In$_{2}$Ga$_{2}$N$_{3}$As (space group No. 160), (11-20) facet, d$_{slab}$ = 7.1 Å | r2SCAN+D3(BJ)-ATM (remark: doubtful: it includes the strain energy of another functional's geometry) | specific surface energy 1.0 J m-2